Calculated properties

V2CoNi2Si4 in P3m1 by PET-OMat-S (machine-learned potential) → GH 48.63 GPa, VRH Young's modulus 132.2 GPa, stiffness matrix element C11 212.2 GPa, stiffness matrix element C12 132.6 GPa, stiffness matrix element C13 128.2 GPa, stiffness matrix element C33 202.0 GPa
Hf₂ZrTiSe₈ in P2, (100) biaxial strain, ε = +1.6% by rev-vdW-DF2 → atomic volume 24.6 Å^3/atom
MgMnCoPt in P4̄2m, +2% biaxial (100) strain at constant perpendicular cell length by PBEsol → theoretical band gap 0.00 eV
Sr₆In₂O in Fm3̄m by HSE06 → electronic density of states near the Fermi level (within about 0.2 eV) 1.008 states/eV per atom, stiffness matrix element C11 19.90 GPa, stiffness matrix element C12 31.03 GPa, stiffness matrix element C44 23.23 GPa
Al3N2As in Cmc21, +0.75% biaxial strain in the (001) plane by TM → theoretical min. direct gap 2.083 eV
In₃Cu₂Co₂Sb₃ in P3m1 by HSE06 (remark: without LO-TO splitting) → highest optical phonon frequency at Γ 228 1/cm
Mg₃La₃Pt₂Li in P6̄2m by PET-OMat-S (machine-learned potential) (remark: without LO-TO splitting) → highest optical phonon frequency at Γ 374 1/cm
BaSrMg₅Cd₅ in Pmmm by r2SCAN → mass density 4.752 g/cm³, mean nearest-neighbour distance 3.068 Å, cell parameter a 4.848 Å, b-axis lattice constant 6.181 Å, c-axis lattice parameter 10.60 Å, mean radius of the first coordination shell around the cadmium site 3.017 Å
Ba₂HfO₄ in I4/mmm, (110) biaxial strain, ε = +1% by GLLB-SC → theoretical min. direct gap 6.529 eV
Pb₂Sb₂Te₃S₂ in Cm by LDA → theoretical min. direct gap 0.423 eV
Cu₆Ge in R3̄m, lattice fixed to that of Cu₆Sn by PBEsol → electronic density of states near the Fermi level (within about 0.2 eV) 0.303 states/eV per atom
LaIrAs in I4₁md by optB88-vdW (remark: doubtful: the average over energy may be far from the value at the Fermi level itself, and can even change the other way) → electronic density of states near the Fermi level (within about 0.2 eV) 0.577 states/eV per atom
SrLi₆F₈ in R3̄ by PBEsol → average electron effective mass 0.69 m0
GaAlPSb in Pmc2₁, lattice fixed to that of GaAlAsSb by PET-OMat-S (machine-learned potential) → GH 33.30 GPa, VRH Young's modulus 79.48 GPa, ν (Hill average) 0.193, vL (polycrystal) 4.763 km s⁻¹, transverse wave speed cT in a polycrystalline solid 2.937 km s⁻¹, Debye temperature from elastic wave velocities 322.3 K
LiAs3O8 in C2/m, +3% biaxial strain in the (001) plane, other dimensions held by vdW-DF-C09 → theoretical min. direct gap 0.990 eV
Pd6Cu in R-3 by r2SCAN → stiffness matrix element C33 278.1 GPa, stiffness matrix element C44 38.06 GPa, ν (Hill average) 0.388, vL (polycrystal) 4.571 km s⁻¹, transverse wave speed cT in a polycrystalline solid 1.953 km s⁻¹, Debye temperature from elastic wave velocities 269.5 K